When the barium hafnium selenide BaHfSe₃ (Pnma, #62) (gap: G0W0, wavelength: 589, thickness: 500) is calculated with r²SCAN+rVV10 with independent particles and G0W0's gap, the polarization anisotropy of the absorption onset is 0.69 eV, the absorption coefficient at 589 nm is 1.30 per μm, the theoretical maximum solar cell efficiency for a film 500 nm thick is 18.6 % and the electronic contribution to the relative permittivity at the independent-particle level is 7.17.

We ran r²SCAN with independent particles and HSE06's gap on BaLuCuSe3 (Cmcm) (gap: HSE06, wavelength: 589, thickness: 500) and found that its polarization anisotropy of the absorption onset is 0.54 eV, its absorption coefficient at 589 nm is 0.00 per μm, its theoretical maximum solar cell efficiency for a film 500 nm thick is 8.3 % and its electronic contribution to the relative permittivity at the independent-particle level is 6.48.

When the zirconium tin sulfide ZrSnS₃ (Pnma, #62) (gap: HSE06, wavelength: 589, thickness: 500) is calculated with r²SCAN+rVV10 with independent particles and HSE06's gap, the polarization anisotropy of the absorption onset is 0.81 eV, the absorption coefficient at 589 nm is 2.27 per μm, the theoretical maximum solar cell efficiency for a film 500 nm thick is 22.6 % and the electronic contribution to the relative permittivity at the independent-particle level is 8.74.

We ran r²SCAN with independent particles and HSE06's gap on the thorium titanium oxide ThTiO₄ (I4₁/amd, #141) (gap: HSE06, wavelength: 589, thickness: 500) and found that its polarization anisotropy of the absorption onset is 0.11 eV, its absorption coefficient at 589 nm is 0.00 per μm, its theoretical maximum solar cell efficiency for a film 500 nm thick is 0.0 %, its electronic contribution to the relative permittivity at the independent-particle level is 3.94 and its Abbe number (νd) is 37.1.